First-principles data

With TASK, we obtain for interstitial C near the interface of nitrided SiO2 on the polar faces of 4H-SiC (5.9 Å into the 4H-SiC from interface 1, the Si face, (0001), of 4H-SiC against nitrided SiO2, bonded to 1 C + 2 Si at charge +2, bonded to 1 C + 3 Si at charge -2) (remark: one site in one model; the same calculation in HSE06 missed its lab check) a (+2/+1) charge transition level above the VBM of 4H-SiC of 0.80 eV and a (+1/0) charge transition level above the VBM of 4H-SiC of 1.37 eV.